DFT-r2SCAN run on Zn4SeS3 (No. 215), P at the Se position (P(Se)), an ordered alloy (remark: this charge state isn't settled) finished: Bader charge of the P atom (defect charge +1) = -0.39 e
HSE06 on r2SCAN geometries run on amorphous In-Ga-Zn oxide (In:Ga:Zn = 2:1:3), O atom (bonded to 2 In and 2 Zn at 1.98 to 2.21 Å), defect-free, quenched sample 6 (remark: such values missed their lab check; a learned potential made the glass) finished: quadrupole coupling C_Q of ¹⁷O = 1.30 MHz
r2SCAN+rVV10 run on a shorted capacitor of polar (Pca21) HfO2 (111) between Ru(0001) electrodes, 6 cation planes thick, hcp Ru strained to fit the film, abrupt single-domain model, polarization counted from cubic fluorite, with 1 O removed for each outermost cation at its top interface, at the top electrode (remark: this method missed its lab check; includes any change in the interface's bonding) finished: change in the electron barrier on polarization switching (pointing away from the electrode minus toward it) = 0.28 eV, effective screening length = 0.039 Å
G0W0@ωB97X-D3(BJ)//ωB97X-D3(BJ) run on gaseous Ga(OiPr), name: isopropoxogallium (remark: not checked against measurements) finished: binding energy of occupied level 14 (counted from the highest, with levels of like energy grouped) = 26.0 eV, binding energy of occupied level 15 (counted from the highest, with levels of like energy grouped) = 29.9 eV
r2SCAN ΔSCF on r2SCAN+rVV10 geometries run on bare AlN(10-10), C atom (in C2H6N; bonded to 3 H and N; C-N 1.45 Å; one of 2 alike) of reacted Sn(NMe2)4 (split into C4H12N2Sn (on Al and N), C2H6N (on Al and N) and C2H6N (on Al)), coverage 0.59 per nm² (remark: not checked against measurements; other products may be lower) finished: core-level C 1s binding-energy shift (relative to C bonded to 3 H and N in gaseous Sn(NMe2)4) = -0.39 eV, initial-state part of the C 1s shift (relative to C bonded to 3 H and N in gaseous Sn(NMe2)4) = 1.02 eV, final-state (screening) part of the C 1s shift (relative to C bonded to 3 H and N in gaseous Sn(NMe2)4) = -1.41 eV
DFT-r2SCAN run on Cu (copper) (No. 225), ordered alloy formed by replacing 1 out of every 16 Cu atoms with Ti, neutral Cu15Ti cell of symmetry Im-3m, in tension along [110], other stresses relaxed finished: transverse strain (along [001], at 1% tensile strain) = -0.9 %, transverse strain (along [001], at 2.5% tensile strain) = -2.3 %, transverse strain (along [001], at 5% tensile strain) = -4.8 %, transverse strain (along [001], at 6.2% tensile strain) = -6.3 %, transverse strain (along [001], at 7.5% tensile strain) = -7.9 %, transverse strain (along [001], at 10% tensile strain) = -12.2 %
r2SCAN on HSE06 geometries run on monoclinic HfO2, Tc on Hf's site, charge +2, spin 1/2, about C1 symmetry, nucleus: O with 1 Tc at 1.86 Å and 2 Hf at 2.23 to 2.27 Å, 1.86 Å from the atom with the most spin finished: quadrupole coupling eQVzz/h of ¹⁷O = -4.69 MHz, net spin on the atom (in its Voronoi cell) = 0.055 electrons
harmonic transition-state theory on RPBE//rev-vdW-DF2 run on N2H4* → 2 NH2* on Cp-precovered Ir(111) (1.9 Cp/nm²), A = 1.61 nm² (remark: the layer has a lower arrangement that the search missed; any barrier to entering the layer is left out) finished: log10 of the reaction probability per collision from the gas (300 °C, if the layer doesn't block it) = -5.4